Relaxed structures from a DFT study of these cases:
- an O vacancy with added SH near the interface of amorphous SiO2 on amorphous InGaZnO4
- an O vacancy near the interface of amorphous SiO2 on amorphous InGaZnO4

They can include metastable forms and reference structures, such as a clean host or a free molecule. Learned potentials proposed many of the starting structures, and made any amorphous part.

A periodic cell (Ga20HIn20O149SSi35Zn20, charge +2, net moment 1 μB), relaxed in r2SCAN:
246
Lattice="11 0 0 0 11 0 0 0 26.3236" pbc="T T T"
O 6.88 4.561 -0.002
Si 9.333 10.109 0.128
O 7.639 10.001 0.184
O 4.699 10.277 0.164
O 6.718 1.916 0.407
O 9.79 0.566 0.523
O 1.555 7.477 0.514
Zn 8.834 2.152 0.603
O 4.637 3.784 0.579
Zn 0.475 5.791 0.558
Ga 6.274 0.178 0.699
O 2.12 2.513 0.705
O 2.02 10.407 0.784
In 5.426 5.823 0.934
O 9.576 6.007 1.027
O 6.679 7.482 1.18
O 10.008 9.041 1.176
Zn 3.008 3.906 1.908
In 8.673 7.568 1.926
Ga 0.902 8.766 1.853
In 1.833 1.023 2.144
O 9.082 3.235 2.182
O 1.087 4.769 2.196
Zn 4.563 9.449 2.55
O 6.044 10.859 2.469
O 4.294 5.465 2.67
O 2.657 8.501 2.803
Ga 10.703 3.667 2.864
O 6.019 2.93 3.149
O 10.94 7.525 3.095
O 0.689 10.308 3.122
O 3.469 10.976 3.253
O 0.532 2.119 3.424
Zn 7.858 2.531 3.447
O 3.176 2.582 3.36
Zn 3.647 7.056 3.69
O 8.175 8.597 3.686
Ga 5.545 4.583 3.769
Zn 7.377 10.333 3.809
In 4.989 1.282 3.901
O 7.01 5.706 3.9
Zn 0.815 5.962 3.855
O 5.109 8.315 4.137
Ga 2.225 9.889 4.106
O 8.551 0.859 4.199
O 10.338 4.609 4.485
In 10.624 0.636 4.622
Zn 6.805 7.49 4.78
In 9.974 8.223 4.809
O 2.409 6.216 4.94
Ga 2.456 2.276 5.032
O 6.13 10.997 5.216
O 1.747 0.594 5.351
O 4.756 4.676 5.439
In 8.39 5.023 5.35
O 7.284 3.221 5.572
O 2.626 9.06 5.671
O 4.188 1.995 5.816
Zn 5.004 9.415 5.816
O 10.612 9.884 5.793
O 8.594 7.037 5.905
O 1.804 3.614 6.168
Ga 3.109 4.973 6.236
O 0.21 7.055 6.152
In 7.881 1.254 6.284
O 10.087 1.882 6.282
Zn 10.822 3.685 6.273
Ga 1.944 7.549 6.463
Ga 5.615 3.532 6.657
O 6.135 7.981 6.784
In 1.881 10.517 7.182
O 9.406 4.821 7.285
O 3.169 6.438 7.402
O 8.063 10.477 7.396
Ga 4.403 1.027 7.456
O 6.053 1.837 7.519
Ga 9.993 6.667 7.512
O 4.224 10.199 7.453
Zn 9.929 9.889 7.61
O 6.481 4.938 7.652
Ga 7.462 8.757 7.798
O 3.922 3.922 7.885
Zn 5.292 6.591 7.908
O 2.7 1.263 8.168
O 1.643 8.628 8.182
Zn 10.312 1.694 8.296
O 9.181 8.156 8.335
O 8.425 2.255 8.358
O 0.245 0 8.46
Ga 2.374 3.023 8.492
Ga 7.924 4.077 8.518
O 0.544 3.243 8.733
O 0.374 6.145 8.784
Ga 6.747 1.439 9.244
In 2.285 6.942 9.374
O 4.38 7.642 9.425
O 6.773 9.035 9.51
In 4.721 9.668 9.504
O 4.989 0.733 9.667
Ga 10.778 4.655 9.658
Zn 4.835 4.16 9.793
O 6.569 3.262 9.864
O 8.943 4.775 9.925
Zn 0.915 9.617 9.887
O 3.123 3.062 10.286
O 6.387 6.021 10.493
O 7.698 0.626 10.593
O 3.521 5.613 10.653
In 8.378 9.606 10.682
O 2.846 10.098 10.659
O 10.353 10.2 10.899
In 3.224 1.114 10.962
Ga 4.913 6.868 11.106
O 1.378 7.938 11.073
Ga 7.997 5.712 11.274
O 9.828 2.367 11.425
O 0.49 4.902 11.358
In 7.788 2.556 11.514
Zn 2.345 4.292 11.567
O 9.044 7.16 11.689
Ga 10.65 0.779 11.83
O 1.35 1.454 11.985
O 4.713 8.498 12.115
In 0.15 6.834 12.365
O 5.995 2.276 12.493
In 2.62 8.929 12.526
Zn 10.34 3.828 12.634
O 7.998 4.379 12.598
O 7.638 9.474 12.644
O 3.699 1.097 13.064
S 4.954 5.483 13.182
Ga 5.897 9.125 13.41
O 9.992 0.013 13.458
O 2.356 4.135 13.53
O 2.216 6.847 13.467
Zn 8.592 7.936 13.452
Si 5.207 1.39 13.609
Zn 7.972 0.145 13.684
O 10.312 5.481 13.744
O 10.456 8.346 13.724
O 1.447 10.075 13.799
O 5.948 10.933 13.791
In 1.911 1.964 13.971
O 10.876 2.662 14.145
Si 2.967 5.542 14.08
O 8.247 1.999 14.221
Si 10.895 9.833 14.191
In 6.745 3.642 14.276
O 6.824 7.833 14.421
O 4.119 8.98 14.799
O 5.296 2.301 14.917
H 3.832 8.057 14.896
Si 9.577 2.469 15.074
O 6.341 5.349 15.333
Si 9.821 5.41 15.271
O 9.067 3.972 15.539
O 8.708 6.572 15.553
Si 7.077 6.741 15.621
O 3.299 5.699 15.652
O 10.425 9.979 15.749
O 2.191 2.006 15.938
O 0.111 5.549 16.205
O 9.882 1.504 16.316
Si 4.11 9.693 16.358
O 5.443 10.563 16.394
O 2.776 10.527 16.599
O 7.976 10.771 16.564
Si 9.591 10.957 16.732
O 6.602 7.337 17.03
O 4.472 3.739 17.051
Si 3.591 5.072 17.145
Si 2.497 1.051 17.172
Si 6.594 0.175 17.348
O 4.231 8.46 17.355
O 6.376 1.776 17.483
Si 0.603 5.438 17.734
O 2.116 4.848 17.781
O 3.821 1.441 18.034
Si 5.011 2.532 17.979
Si 5.309 7.437 18.008
O 4.48 6.062 18.072
O 1.276 1.038 18.217
O 10.032 10.696 18.249
O 0.586 6.949 18.317
O 10.577 4.487 18.539
O 6.523 10.498 18.81
Si 10.977 0.714 19.101
O 10.059 2.022 19.357
O 5.37 3.128 19.44
O 5.883 8.007 19.409
O 2.611 8.022 19.67
Si 10.344 3.533 19.827
Si 1.135 7.358 19.775
Si 5.922 9.552 19.976
O 4.37 9.872 20.325
O 3.144 4.091 20.441
O 0.42 0.055 20.489
O 0.172 8.426 20.509
O 1.245 6.003 20.635
O 0.686 3.467 20.715
Si 4.714 3.869 20.703
O 9.115 4.107 20.728
O 5.342 5.349 20.929
Si 3.351 8.765 20.915
Si 1.772 4.565 21.128
O 6.742 9.749 21.335
Si 0.654 9.729 21.364
O 4.078 7.617 21.803
O 2.214 9.533 21.764
O 4.923 2.987 22.038
Si 5.062 6.382 22.141
Si 8.812 3.971 22.31
O 6.504 6.979 22.509
O 7.505 3.071 22.556
O 1.948 4.694 22.719
O 10.838 9.861 22.727
Si 6.759 10.379 22.845
O 6.072 0.841 22.892
O 8.93 8.065 22.885
Si 6.085 2.438 23.014
O 10.146 3.399 23.015
O 8.572 5.421 23.058
O 8.337 10.628 23.157
Si 7.9 6.896 23.271
O 4.415 5.524 23.383
Si 9.458 9.508 23.44
Si 2.953 5.024 23.922
O 6.07 9.411 23.918
O 5.745 2.894 24.534
Si 10.569 3.409 24.581
O 0.733 2.311 24.796
O 2.984 3.653 24.795
O 2.392 6.304 24.759
O 7.642 6.94 24.884
O 9.745 9.475 25.021
O 2.992 0.893 25.142
O 2.84 9.061 25.072
O 10.917 4.895 25.184
O 9.132 3.151 25.333
Si 2.236 2.338 25.413
In 8.728 5.249 25.663
Si 2.768 7.556 25.716
In 6.229 8.44 25.67
Si 3.121 10.445 25.906
Si 5.937 3.232 26.098
O 4.325 7.294 26.212

A periodic cell (Ga20HIn20O149SSi35Zn20, charge +3), relaxed in r2SCAN:
246
Lattice="11 0 0 0 11 0 0 0 26.3236" pbc="T T T"
Si 9.269 10.143 0.14
O 7.576 10.018 0.223
O 6.661 1.93 0.449
O 4.567 10.315 0.355
O 1.517 7.499 0.524
O 9.728 0.588 0.576
O 4.58 3.799 0.582
Zn 0.441 5.817 0.564
Zn 8.763 2.178 0.687
O 2.009 2.592 0.699
Ga 6.232 0.194 0.756
O 1.837 10.436 0.753
In 5.404 5.823 0.925
O 9.554 5.999 1.107
O 6.729 7.431 1.198
O 9.948 9.051 1.165
Ga 0.79 8.875 1.809
Zn 2.929 3.994 1.868
In 1.653 1.106 2.095
In 8.686 7.578 2.055
O 9.039 3.204 2.289
O 1.014 4.86 2.261
Zn 4.417 9.579 2.397
O 6.026 10.975 2.547
O 4.252 5.525 2.66
O 2.397 8.591 2.819
Ga 10.609 3.794 2.952
O 3.326 0.068 3.108
O 0.547 10.47 3.114
O 5.991 3.082 3.157
O 10.707 7.636 3.185
O 3.107 2.677 3.281
Zn 3.44 7.112 3.514
O 0.522 2.273 3.555
Zn 7.8 2.657 3.623
In 4.851 1.424 3.708
Ga 5.507 4.709 3.805
O 8.05 8.692 3.811
Zn 0.651 6.096 3.886
O 4.913 8.371 3.88
O 7.021 5.806 3.979
Zn 7.183 10.44 4.048
Ga 2.11 10.026 4.092
O 8.424 0.918 4.375
In 10.562 0.716 4.639
O 10.176 4.768 4.552
Zn 6.548 7.592 4.562
Ga 2.34 2.394 4.93
O 2.301 6.324 4.894
In 9.846 8.368 4.95
O 5.592 0.034 5.248
O 1.822 0.66 5.325
O 4.775 4.919 5.491
O 7.264 3.309 5.612
In 8.226 5.239 5.609
O 2.596 9.121 5.626
O 4.231 2.297 5.663
Zn 4.697 9.252 5.696
O 10.765 9.969 5.818
O 1.788 3.717 6.117
Ga 3.047 5.08 6.129
O 0.139 7.148 6.217
O 10.186 1.993 6.293
Zn 10.799 3.848 6.257
O 8.533 7.298 6.302
In 8.025 1.443 6.453
Ga 1.879 7.64 6.457
O 5.995 7.956 6.538
Ga 5.53 3.578 6.657
Ga 4.586 0.853 6.814
O 8.12 10.366 6.952
In 1.921 10.605 7.205
O 9.44 4.964 7.372
O 3.087 6.478 7.363
O 4.194 10.146 7.428
O 6.05 1.768 7.518
Ga 7.512 8.658 7.474
O 6.575 5 7.577
Zn 9.948 10.043 7.598
Zn 5.229 6.582 7.711
Ga 10.041 6.824 7.691
O 2.973 1.3 7.934
O 4.016 4.031 7.915
O 1.662 8.666 8.193
Zn 10.433 1.813 8.32
O 8.541 2.364 8.338
Ga 2.54 2.972 8.441
O 0.297 0.094 8.485
Ga 7.952 4.12 8.529
O 9.275 8.374 8.53
O 0.705 3.287 8.725
O 0.39 6.192 8.896
O 6.761 9.049 9.173
Ga 6.49 1.406 9.296
O 4.423 7.585 9.341
In 2.338 6.944 9.377
In 4.716 9.649 9.392
Ga 10.868 4.628 9.685
O 6.558 3.253 9.818
Zn 4.845 4.165 9.831
Zn 0.922 9.563 9.872
O 5.03 0.579 10.037
O 9.017 4.622 10.004
O 7.814 0.625 10.298
O 3.178 3.001 10.281
In 8.418 9.575 10.344
O 6.543 6.036 10.557
O 2.817 10.034 10.639
O 3.688 5.592 10.788
O 10.382 10.119 10.888
In 3.238 1.048 11.014
Ga 5.046 6.903 10.987
O 1.438 7.835 11.105
In 7.948 2.512 11.308
Ga 8.12 5.639 11.333
O 0.589 4.807 11.394
O 9.954 2.238 11.464
Zn 2.449 4.242 11.58
O 9.217 7.033 11.681
Ga 10.754 0.638 11.862
O 1.431 1.356 12.085
O 4.753 8.439 12.06
In 0.255 6.722 12.433
O 7.642 9.458 12.354
O 6.249 2.136 12.469
In 2.664 8.872 12.493
O 8.108 4.252 12.588
Zn 10.473 3.698 12.658
O 3.829 1.095 13.089
Zn 8.684 8.053 13.23
Ga 5.957 9.132 13.275
S 5.172 5.527 13.416
Zn 8.075 0.053 13.497
O 2.518 4.079 13.544
O 2.335 6.769 13.497
O 10.082 10.869 13.474
Si 5.357 1.346 13.578
O 10.367 5.353 13.77
O 10.505 8.225 13.791
O 6.068 10.876 13.811
O 1.522 9.933 13.855
In 2.048 1.932 14.033
O 8.408 1.8 14.234
O 0 2.59 14.211
In 7.023 3.45 14.227
Si 3.068 5.482 14.155
O 6.967 7.945 14.343
Si 10.972 9.71 14.255
O 6.194 5.451 14.814
H 3.825 8.089 14.828
O 4.199 8.983 14.758
O 5.451 2.31 14.864
Si 9.694 2.316 15.101
Si 9.804 5.281 15.266
O 9.046 3.819 15.494
O 8.588 6.337 15.526
Si 7.046 6.778 15.459
O 3.334 5.63 15.728
O 10.473 9.878 15.798
O 2.293 2.029 15.998
O 0.037 5.46 16.252
Si 4.164 9.676 16.326
O 9.999 1.405 16.373
O 5.515 10.512 16.43
O 2.844 10.532 16.562
O 8.045 10.721 16.671
Si 9.662 10.864 16.797
O 6.447 7.117 16.883
O 4.519 3.717 17.11
Si 2.565 1.027 17.206
Si 3.562 5.002 17.231
O 4.206 8.41 17.296
Si 6.648 0.15 17.398
O 6.422 1.757 17.499
O 2.07 4.768 17.806
Si 0.558 5.374 17.776
Si 5.062 2.497 18.034
Si 5.25 7.379 17.975
O 3.885 1.396 18.079
O 1.341 0.992 18.241
O 4.4 6.031 18.165
O 0.542 6.9 18.319
O 10.134 10.6 18.302
O 10.543 4.425 18.585
O 6.537 10.515 18.876
Si 0.05 0.657 19.137
O 5.931 7.992 19.304
O 10.106 1.947 19.377
O 5.396 3.093 19.495
O 2.57 7.984 19.654
Si 1.091 7.329 19.775
Si 10.342 3.458 19.871
Si 5.909 9.506 19.969
O 4.343 9.795 20.272
O 3.148 4.112 20.443
O 0.504 0.027 20.533
O 0.148 8.406 20.524
O 1.199 5.97 20.627
Si 4.709 3.845 20.74
O 9.082 3.997 20.742
O 0.688 3.433 20.759
Si 3.332 8.702 20.898
O 5.388 5.298 20.981
Si 1.765 4.556 21.139
Si 0.665 9.685 21.399
O 6.667 9.654 21.371
O 4.081 7.553 21.76
O 2.219 9.443 21.799
O 4.854 2.954 22.075
Si 5.074 6.351 22.167
Si 8.762 3.93 22.324
O 7.44 3.058 22.596
O 6.489 6.995 22.557
O 1.946 4.725 22.724
O 10.837 9.843 22.753
O 6.029 0.805 22.868
O 8.929 8.056 22.899
Si 6.721 10.348 22.853
Si 6.027 2.399 23.033
O 8.553 5.408 23.005
O 10.082 3.365 23.056
O 8.308 10.613 23.104
Si 7.911 6.874 23.269
O 4.418 5.517 23.419
Si 9.434 9.513 23.435
Si 2.942 5.038 23.936
O 6.054 9.436 23.996
O 5.676 2.826 24.559
Si 10.519 3.405 24.614
O 0.691 2.306 24.788
O 2.949 3.661 24.799
O 2.398 6.316 24.788
O 7.673 6.914 24.889
O 9.669 9.529 25.027
O 2.823 9.085 25.111
O 2.958 0.919 25.203
O 10.879 4.899 25.203
Si 2.183 2.364 25.414
O 9.103 3.156 25.409
In 8.705 5.25 25.742
Si 2.75 7.574 25.747
In 6.294 8.394 25.692
Si 3.028 10.466 25.959
Si 5.877 3.225 26.104
O 6.824 4.557 26.294
O 4.311 7.336 26.265

A periodic cell (Ga20HIn20O149SSi35Zn20, net moment 1 μB), relaxed in r2SCAN:
246
Lattice="11 0 0 0 11 0 0 0 26.3236" pbc="T T T"
O 4.751 10.312 0.044
Si 9.324 10.089 0.11
O 7.632 9.998 0.16
O 9.788 0.559 0.432
O 6.735 1.914 0.405
O 1.543 7.495 0.504
Zn 8.848 2.148 0.61
O 4.64 3.767 0.577
Zn 0.47 5.791 0.572
Ga 6.28 0.178 0.706
O 2.146 2.524 0.71
O 2.096 10.452 0.788
In 5.409 5.824 0.937
O 9.571 6.021 1.007
O 6.676 7.476 1.148
O 9.995 9.044 1.181
In 8.659 7.557 1.941
Ga 0.895 8.731 1.897
Zn 2.994 3.904 1.954
In 1.875 1.023 2.171
O 9.05 3.247 2.172
O 1.07 4.756 2.191
O 6.04 10.815 2.465
Zn 4.592 9.407 2.645
O 4.279 5.439 2.667
O 2.666 8.478 2.816
Ga 10.687 3.642 2.856
O 5.999 2.891 3.135
O 10.928 7.497 3.095
O 0.707 10.274 3.126
O 0.47 2.059 3.347
O 3.492 10.951 3.295
O 3.145 2.556 3.405
Zn 7.852 2.521 3.469
Zn 3.645 7.025 3.719
O 8.164 8.574 3.693
Ga 5.546 4.553 3.761
Zn 7.39 10.313 3.818
O 7.006 5.68 3.89
Zn 0.789 5.932 3.893
In 5.012 1.25 3.955
Ga 2.231 9.87 4.131
O 8.556 0.84 4.194
O 5.111 8.264 4.196
O 10.347 4.563 4.488
In 10.63 0.619 4.634
Zn 6.819 7.456 4.831
In 9.965 8.209 4.82
O 2.403 6.177 4.937
Ga 2.508 2.238 5.116
O 6.153 10.944 5.234
O 1.739 0.576 5.373
O 4.75 4.615 5.425
In 8.385 4.978 5.354
O 7.289 3.168 5.543
O 2.637 9.04 5.689
O 10.574 9.874 5.808
O 4.218 1.935 5.878
O 8.6 6.987 5.884
Zn 5.012 9.389 5.888
O 0.211 7.024 6.133
O 1.822 3.586 6.221
Ga 3.123 4.965 6.245
In 7.902 1.219 6.302
O 10.094 1.858 6.297
Zn 10.83 3.661 6.297
Ga 1.934 7.536 6.489
Ga 5.619 3.492 6.666
O 6.175 7.98 6.825
In 1.926 10.501 7.228
O 9.418 4.787 7.283
O 3.168 6.425 7.398
O 6.105 1.814 7.534
Ga 9.988 6.639 7.501
O 4.221 10.174 7.521
O 8.079 10.499 7.498
Ga 4.447 1 7.596
O 6.517 4.915 7.607
Zn 9.957 9.857 7.66
O 3.958 3.906 7.886
Zn 5.321 6.576 7.931
Ga 7.469 8.773 7.875
O 2.703 1.27 8.205
O 1.614 8.609 8.181
Zn 10.34 1.668 8.319
O 9.186 8.123 8.319
O 8.462 2.237 8.406
Ga 2.377 3.042 8.485
Ga 7.929 4.059 8.532
O 0.277 10.981 8.496
O 0.543 3.239 8.753
O 0.369 6.141 8.776
Ga 6.819 1.412 9.271
In 2.272 6.957 9.386
O 4.38 7.64 9.386
O 5.009 0.745 9.643
O 6.794 9.033 9.59
In 4.739 9.653 9.635
Ga 10.768 4.661 9.66
Zn 4.842 4.156 9.794
O 6.584 3.253 9.855
O 8.933 4.823 9.917
Zn 0.944 9.639 9.979
O 3.122 3.076 10.284
O 6.352 5.984 10.45
O 3.473 5.612 10.594
O 7.657 0.632 10.727
O 2.865 10.11 10.732
In 8.35 9.583 10.836
In 3.169 1.131 10.947
O 10.323 10.232 10.917
Ga 4.876 6.846 11.063
O 1.425 7.983 11.12
Ga 7.971 5.757 11.251
O 9.771 2.424 11.437
O 0.461 4.941 11.363
Zn 2.315 4.317 11.545
In 7.73 2.61 11.573
O 8.989 7.226 11.696
Ga 10.597 0.829 11.819
O 1.295 1.51 11.957
O 4.788 8.501 12.019
In 0.131 6.902 12.345
O 5.894 2.491 12.505
Zn 10.307 3.881 12.635
O 7.972 4.465 12.618
In 2.716 8.918 12.708
O 7.606 9.442 12.807
O 3.659 1.183 13.042
S 4.891 5.566 13.183
O 9.933 0.073 13.46
O 2.354 4.149 13.508
O 2.127 6.855 13.498
Zn 8.547 7.887 13.542
Ga 5.805 9.184 13.491
O 5.967 0.08 13.638
Si 5.162 1.502 13.581
Zn 7.937 0.208 13.713
O 10.31 5.538 13.743
O 10.417 8.397 13.711
O 1.39 10.16 13.769
H 5.45 6.559 13.913
In 1.867 1.967 13.955
O 10.85 2.698 14.137
Si 2.891 5.566 14.099
O 8.206 2.1 14.249
Si 10.853 9.885 14.167
In 6.676 3.739 14.32
O 6.734 7.711 14.481
O 4.145 9.161 14.507
O 5.234 2.357 14.926
Si 9.559 2.531 15.084
Si 9.866 5.465 15.28
O 9.143 4.034 15.6
O 6.524 5.259 15.637
O 8.784 6.661 15.578
O 3.248 5.641 15.661
Si 7.14 6.71 15.74
O 10.411 10.016 15.738
O 2.142 1.986 15.934
Si 4.12 9.658 16.073
O 0.177 5.601 16.192
O 9.855 1.538 16.313
O 5.45 10.554 16.284
O 2.804 10.491 16.476
O 7.959 10.788 16.52
Si 9.567 10.989 16.709
Si 2.507 0.974 17.106
O 4.426 3.735 17.097
O 6.698 7.385 17.129
O 4.265 8.422 17.095
Si 3.576 5.084 17.155
Si 6.552 0.175 17.269
O 6.354 1.777 17.435
Si 0.613 5.477 17.733
O 2.115 4.882 17.843
Si 5.285 7.487 17.925
O 3.818 1.388 17.987
Si 4.986 2.502 17.961
O 4.479 6.098 18.04
O 1.305 0.903 18.186
O 9.982 10.713 18.236
O 0.577 6.99 18.315
O 10.561 4.543 18.531
O 6.476 10.523 18.749
Si 10.986 0.691 19.064
O 10.126 2.043 19.297
O 5.352 3.059 19.443
O 5.738 8.078 19.369
O 2.61 8.115 19.624
Si 10.346 3.552 19.794
Si 1.161 7.397 19.754
Si 5.876 9.608 19.933
O 4.35 9.966 20.365
O 0.381 0.052 20.483
O 3.136 4.031 20.45
O 0.174 8.423 20.518
O 1.34 6.044 20.607
O 0.668 3.524 20.708
Si 4.712 3.834 20.693
O 9.096 4.065 20.704
O 5.309 5.332 20.889
Si 3.35 8.814 20.896
Si 1.787 4.586 21.115
O 6.746 9.78 21.271
Si 0.642 9.735 21.365
O 4.07 7.633 21.752
O 2.203 9.548 21.765
O 4.941 2.983 22.044
Si 5.047 6.389 22.088
Si 8.812 3.953 22.294
O 6.504 6.965 22.428
O 7.518 3.036 22.557
O 1.939 4.718 22.707
O 10.832 9.851 22.732
O 8.922 8.046 22.847
Si 6.759 10.36 22.804
O 6.07 0.821 22.894
Si 6.093 2.42 23.021
O 10.15 3.404 23.008
O 8.557 5.412 23.006
O 8.337 10.61 23.126
Si 7.88 6.884 23.23
O 4.403 5.551 23.345
Si 9.445 9.481 23.427
O 6.09 9.349 23.845
Si 2.945 5.062 23.909
O 5.753 2.881 24.535
Si 10.572 3.435 24.578
O 2.384 6.353 24.724
O 0.747 2.349 24.798
O 2.984 3.698 24.792
O 7.608 6.924 24.836
O 9.715 9.418 25.007
O 2.998 0.931 25.107
O 2.834 9.093 25.063
O 10.914 4.927 25.162
O 9.142 3.167 25.336
Si 2.25 2.372 25.419
In 8.714 5.264 25.659
Si 2.757 7.588 25.71
In 6.207 8.456 25.653
Si 3.152 10.485 25.881
Si 5.943 3.226 26.104
O 4.31 7.304 26.2
O 6.871 4.566 26.306

A periodic cell (Ga20HIn20O149SSi35Zn20, charge +2, net moment 1 μB), relaxed in r2SCAN:
246
Lattice="11 0 0 0 11 0 0 0 26.3236" pbc="T T T"
O 6.847 4.545 0.004
Si 9.282 10.122 0.146
O 7.589 10.001 0.219
O 4.588 10.298 0.349
O 6.664 1.91 0.425
O 1.525 7.487 0.534
O 9.734 0.575 0.559
O 4.59 3.789 0.569
Zn 0.453 5.803 0.581
Zn 8.775 2.167 0.675
O 2.03 2.574 0.698
Ga 6.244 0.176 0.759
O 1.861 10.428 0.763
In 5.414 5.811 0.939
O 9.564 5.998 1.105
O 6.736 7.423 1.196
O 9.956 9.041 1.183
Ga 0.805 8.839 1.846
Zn 2.94 3.97 1.886
In 1.685 1.085 2.111
In 8.691 7.565 2.065
O 9.032 3.208 2.269
O 1.028 4.835 2.262
Zn 4.454 9.533 2.43
O 6.054 10.94 2.549
O 4.268 5.493 2.667
O 2.45 8.56 2.821
Ga 10.618 3.762 2.941
O 3.363 0.033 3.114
O 6.006 3.044 3.144
O 0.58 10.421 3.124
O 10.746 7.607 3.184
O 3.109 2.633 3.288
O 0.499 2.222 3.508
Zn 7.82 2.619 3.615
Zn 3.479 7.082 3.557
In 4.88 1.385 3.719
Ga 5.534 4.672 3.804
O 8.072 8.663 3.816
Zn 0.677 6.059 3.919
O 4.961 8.329 3.921
O 7.041 5.775 3.974
Ga 2.147 9.995 4.1
Zn 7.203 10.405 4.068
O 8.448 0.887 4.369
O 10.202 4.728 4.542
In 10.59 0.687 4.649
Zn 6.598 7.55 4.637
O 2.335 6.288 4.914
Ga 2.404 2.363 4.971
In 9.874 8.344 4.95
O 1.836 0.636 5.318
O 5.622 10.992 5.263
O 4.796 4.865 5.481
O 7.282 3.27 5.6
In 8.256 5.191 5.599
O 2.628 9.096 5.633
O 4.266 2.247 5.662
Zn 4.73 9.209 5.742
O 10.789 9.94 5.828
O 1.81 3.702 6.103
Ga 3.092 5.055 6.178
O 0.166 7.114 6.197
O 10.204 1.962 6.299
Zn 10.829 3.812 6.266
O 8.552 7.252 6.26
In 8.047 1.41 6.455
Ga 1.905 7.613 6.468
O 6.032 7.921 6.6
Ga 5.557 3.55 6.662
Ga 4.614 0.815 6.845
O 8.152 10.334 6.945
In 1.941 10.573 7.212
O 9.464 4.917 7.35
O 3.134 6.48 7.375
O 6.074 1.746 7.528
Ga 7.548 8.642 7.514
O 4.223 10.112 7.462
O 6.591 4.96 7.584
Zn 9.976 10.002 7.621
Ga 10.056 6.779 7.668
Zn 5.288 6.58 7.841
O 2.981 1.282 7.895
O 4.013 3.998 7.891
O 1.661 8.647 8.185
Zn 10.439 1.786 8.342
O 8.546 2.319 8.344
O 0.319 0.074 8.488
Ga 2.551 2.935 8.465
O 9.284 8.322 8.505
Ga 7.953 4.074 8.553
O 0.714 3.264 8.724
O 0.409 6.163 8.861
O 6.801 9.051 9.206
Ga 6.529 1.381 9.315
In 2.342 6.93 9.38
O 4.437 7.573 9.418
In 4.745 9.617 9.454
Ga 10.86 4.616 9.668
O 6.575 3.225 9.835
Zn 4.856 4.144 9.827
Zn 0.947 9.564 9.9
O 5.029 0.574 10.011
O 9.014 4.678 9.964
O 3.199 2.958 10.282
O 7.807 0.596 10.369
In 8.42 9.528 10.439
O 6.474 5.993 10.503
O 3.568 5.55 10.65
O 2.83 10.025 10.665
O 10.384 10.137 10.881
In 3.267 1.025 11.064
Ga 4.97 6.801 11.107
O 1.423 7.856 11.089
Ga 8.067 5.638 11.3
O 9.914 2.27 11.423
In 7.881 2.466 11.428
O 0.553 4.812 11.378
Zn 2.402 4.202 11.553
O 9.146 7.062 11.658
Ga 10.725 0.679 11.839
O 1.411 1.386 12.049
O 4.75 8.431 12.101
In 0.216 6.743 12.389
O 7.655 9.439 12.437
O 6.121 2.147 12.469
In 2.659 8.855 12.53
Zn 10.397 3.738 12.644
O 8.071 4.267 12.572
O 3.782 1.042 13.143
S 5.023 5.416 13.173
Zn 8.653 7.973 13.312
Ga 5.972 9.078 13.338
O 2.428 4.069 13.525
O 2.275 6.777 13.47
O 10.048 10.921 13.459
Zn 8.046 0.077 13.57
Si 5.318 1.322 13.62
O 10.499 8.268 13.735
O 10.341 5.399 13.75
O 1.497 9.984 13.829
O 6.052 10.855 13.818
In 1.985 1.929 14.022
Si 3.041 5.477 14.076
O 8.33 1.903 14.211
O 10.942 2.598 14.169
Si 10.944 9.748 14.215
In 6.871 3.583 14.265
O 6.958 7.836 14.366
O 4.183 8.94 14.801
O 5.423 2.262 14.907
H 3.89 8.019 14.905
Si 9.635 2.386 15.081
O 6.405 5.345 15.24
Si 9.857 5.338 15.28
O 9.091 3.892 15.528
O 3.355 5.64 15.649
O 8.765 6.499 15.608
Si 7.15 6.729 15.576
O 10.451 9.905 15.764
O 2.24 1.999 15.99
O 0.158 5.448 16.203
O 9.941 1.434 16.333
Si 4.157 9.662 16.352
O 5.486 10.536 16.424
O 2.826 10.506 16.585
O 8.019 10.723 16.634
Si 9.634 10.891 16.756
O 6.613 7.328 16.965
O 4.513 3.694 17.058
Si 3.637 5.033 17.149
Si 2.55 1.013 17.199
Si 6.633 0.145 17.387
O 4.249 8.43 17.357
O 6.422 1.748 17.52
Si 0.636 5.386 17.738
O 2.164 4.839 17.8
Si 5.051 2.499 18.003
Si 5.348 7.411 17.981
O 3.873 1.398 18.064
O 4.541 6.025 18.062
O 1.339 0.981 18.254
O 0.562 6.905 18.305
O 10.103 10.628 18.266
O 10.626 4.425 18.551
O 6.537 10.485 18.859
Si 0.026 0.662 19.117
O 10.104 1.968 19.358
O 5.926 7.976 19.385
O 5.375 3.116 19.463
O 2.579 7.976 19.658
Si 10.375 3.477 19.838
Si 1.097 7.327 19.764
Si 5.916 9.509 19.985
O 4.351 9.809 20.295
O 0.445 0.025 20.523
O 3.153 4.133 20.466
O 0.147 8.403 20.507
O 1.19 5.975 20.632
Si 4.718 3.86 20.722
O 9.122 4.032 20.715
O 0.704 3.429 20.753
Si 3.332 8.711 20.896
O 5.393 5.315 20.97
Si 1.763 4.564 21.145
Si 0.65 9.686 21.382
O 6.683 9.69 21.381
O 4.065 7.564 21.78
O 2.208 9.465 21.776
O 4.888 2.961 22.051
Si 5.066 6.359 22.16
Si 8.789 3.943 22.294
O 7.475 3.053 22.555
O 6.478 7.002 22.565
O 1.929 4.732 22.734
O 10.837 9.827 22.75
O 6.047 0.821 22.897
O 8.92 8.057 22.899
Si 6.732 10.36 22.871
Si 6.059 2.418 23.019
O 10.103 3.383 23.044
O 8.554 5.413 22.98
O 8.319 10.617 23.136
Si 7.905 6.87 23.265
O 4.411 5.51 23.404
Si 9.44 9.504 23.445
Si 2.943 5.029 23.936
O 6.059 9.439 24.002
O 5.719 2.876 24.538
Si 10.53 3.405 24.606
O 0.7 2.305 24.787
O 2.961 3.643 24.786
O 2.408 6.301 24.803
O 7.672 6.896 24.886
O 9.689 9.498 25.035
O 2.833 9.07 25.119
O 2.968 0.903 25.199
O 10.886 4.894 25.209
Si 2.195 2.351 25.415
O 9.11 3.148 25.392
In 8.715 5.243 25.747
In 6.295 8.387 25.694
Si 2.758 7.562 25.759
Si 3.046 10.454 25.966
Si 5.894 3.223 26.1
O 4.32 7.322 26.272
